DFT results

We ran scalar-relativistic MP2 on an isolated pair of neutral Ga and Nb atoms (lowest electronic state found, classical scattering by the repulsive part of the potential, by centre-of-mass energy) (remark: not checked against measurements; less sure, as one determinant describes the pair poorly) and found that its transport cross-section σ_tr at E = 100 eV is 4.23 Å², its transport cross-section σ_tr at E = 300 eV is 2.61 Å² and its transport cross-section σ_tr at E = 1000 eV is 1.43 Å². We ran transition-state theory on r2SCAN+rVV10 with PBEsol's prefactor on an isolated Ru adatom at the B-type step of Ru(0001), triangular microfacet, with every third step-edge site occupied by Ag (remark: this method missed its lab check on barriers; the adatom is metastable, as it's lower once it enters or rearranges the surface; the program warned about an electronic state; functionals disagree on its spin; the slab's magnetism may be an artefact; the added element's arrangement is assumed) and found that its Γ_edge per path for hops along the step foot at 25 °C is 2.1e-05 s⁻¹, its Γ_edge per path for hops along the step foot at 100 °C is 0.054 s⁻¹, its Γ_edge per path for hops along the step foot at 250 °C is 410 s⁻¹ and its Γ_edge per path for hops along the step foot at 400 °C is 58000 s⁻¹. We ran r2SCAN+rVV10 on the 180° domain wall on (10-10) in wurtzite Al0.574Sc0.213Y0.213N (the zigzag inversion boundary IDB*, one random arrangement of 216 sites) and found that its unit-cell parameter a in the single-domain state is 3.362 Å and its single-domain lattice constant c is 5.100 Å. When HCHO on the 2×1 Si(100) surface, each dimer half OH- and half H-terminated, with the OH ends all on one side of the row (intact molecule, surface coverage 0.85 nm^-2) is calculated with r2SCAN+rVV10 (remark: at best metastable, as a reacted form is lower in r2SCAN+rVV10), the min. d(H···O), H-bond with surface O-H as the donor is 1.70 Å, the largest C-O bond length change upon adsorption is 0.010 Å and the largest C-H bond length change upon adsorption is -0.008 Å. When a Si dangling bond (backed by three O) near the interface of SiO2 on Si(111) (4.8 Å into the amorphous SiO2 from interface 2, total charge 0, reaction: Si• + H2 → Si-H + H) is calculated with RPBE (remark: one path at one site in one model; the same calculation in HSE06 missed its lab check), the forward activation energy is 0.43 eV, the barrier height for the reverse reaction is 0.15 eV and the reaction energy ΔE_r (E_FS − E_IS) is 0.27 eV. When Ba4Zr3O10 (Ruddlesden-Popper) (stress-free I4/mmm structure, axes of the undistorted Ruddlesden-Popper cell, a ≤ b) is calculated with r2SCAN+rVV10, the cell length a is 4.193 Å, the b is 4.193 Å, the unit cell parameter c is 30.173 Å and the V per formula unit is 265.23 Å^3. We ran rev-vdW-DF2//r2SCAN+rVV10 on the reaction Hf(NMe2)4 → Hf(NMe2)3* + NMe2* (Hf(NMe2)4 = tetrakis(dimethylamido)hafnium) at a full inhibitor layer of (dimethylamino)trimethylsilane (bound by SiMe3(NMe2) → SiC3H9* + C2H6N*; 1.3 per nm²), less one molecule per cell, on bare C54-TiSi2(001) slab (1.57 nm² surface unit cell) (remark: not checked against measurements; the slab has a lower form) and found that its ΔE‡ relative to the separated reactants is -2.48 eV, its activation barrier from the adsorbed state is 0.19 eV, its transition-state destabilization by the inhibitor (positive if raised), inhibited minus uninhibited surface at their respective best sites is 0.13 eV and its ΔE_rxn (separated reactants → adsorbed products) is -2.79 eV. When the gas-phase dissociative ionization e⁻ + GaCl(PH3) → Ga(PH3) + Cl⁺ + 2 e⁻ is calculated with B2GP-PLYP-D3(BJ)//ωB97X-D3(BJ) (remark: not checked against measurements), the thermochemical threshold E_th(0 K) is 17.55 eV.